First-principles data

clean Ge(100)-p(2×2) with buckled dimers, Cl atom (bonded to Ge of the surface) of reacted SiHCl3 (split into Cl2HSi (on Ge) and Cl (on Ge)), coverage 0.78 per nm² / HSE06 ΔSCF on r2SCAN+rVV10 geometries (remark: its lab check passed, but had no case like this; other products may be lower) / core-level Cl 2p3/2 binding energy (from the vacuum level of the adsorbate-free surface, calibrated to one measured line) 203.09 eV
a-InZnO (In:Zn = 2:1), Zn atom (bonded to 4 O; 2.22 Å from the defect) at an O vacancy (charge 0; the missing O was bonded to 2 In and 2 Zn; nearest metals In at 1.7 Å, Zn at 2.2 Å, In at 2.4 Å, Zn at 2.6 Å and Zn at 3.3 Å) / r²SCAN (remark: not checked against measurements; a learned potential made the glass; with the core hole its sign may differ) / initial-state Zn 1s binding-energy shift (relative to its element's mean in the defect-free film) 0.46 eV / initial-state Zn 1s binding-energy shift (relative to the same atom without the defect) 0.51 eV
the reaction SiI3OC(CH3)(CHC(CH3)(O))* → SiI2OC(CH3)(CHC(CH3)(O))* + I* on Ni/Si-terminated NiSi(111) / harmonic transition-state theory on r2SCAN+rVV10//rev-vdW-DF2 (remark: the same calculation in rev-vdW-DF2 missed its lab check on barriers; the barrier may be too low, as DFT didn't follow the whole path) / log10 of the backward rate constant in s⁻¹ (300 °C, per site at unit coverages) -4.0 / log10 of the reaction probability per collision from the gas (300 °C) 0.0
aqueous conversion of [Ce(H3SiO4)(OH)(H2O)6]⁺ (square antiprismatic, doublet, ligand bound by 1 O, protonated at O ×3) to [Ce(H2SiO4)(H2O)7]⁺ (dodecahedral, doublet, ligand bound by 1 O, protonated at O ×2), balanced by liquid water; ligand, in any protonation state: silicate / ωB97M-V/SMD//B3LYP-D4 with no outer waters (remark: not checked against measurements) / standard Gibbs energy change at 25 °C 20.4 kJ/mol
the reaction SiCl2I2* → SiCl2I* + I* on Ni-terminated δ-Ni2Si(100) (axes b < a < c) / rev-vdW-DF2 (remark: this method missed its lab check; the barrier may be too low, as DFT didn't follow the whole path) / activation barrier from the adsorbed reactant 0.25 eV / energy of the transition state relative to the gas-phase reactant -1.44 eV
N on O's site in amorphous InGaZnO4 of low density (5.24 g/cm³), at an O site originally bonded to Ga at 1.82 Å, Zn at 1.90 Å, In at 2.11 Å / r²SCAN (remark: a learned potential made the glass; not checked against measurements, and a related check on crystals missed; one site in one model; includes a lasting rearrangement of the glass) / reaction energy of filling the O vacancy (negative if favourable) (from ½N2, charge 0 when empty and -1 when filled, Fermi level at the conduction band minimum) 0.39 eV / reaction energy of filling the O vacancy (negative if favourable) (from ½N2, charge +2 when empty and -1 when filled, Fermi level at the conduction band minimum) -0.12 eV
bare Mo(110), reaction RuCp2 → C10H9Ru* + H* (by C-H scission; RuCp2 = bis(cyclopentadienyl)ruthenium), 1.12 nm² cell / rev-vdW-DF2//r2SCAN+rVV10 (remark: r2SCAN+rVV10 missed its lab check on barriers; crowded by its periodic images) / transition-state energy (relative to the separated reactants) -2.99 eV
TiAl2 (space group No. 65), vacancy-mediated Ti self-diffusion jump, 3.78 Å jump with fractional vector 0, -0.31, 0, with the a axis shorter than b / r²SCAN (remark: not checked against measurements; may depend on the cell's size; another atom leaves its site on the way) / energy barrier 6.42 eV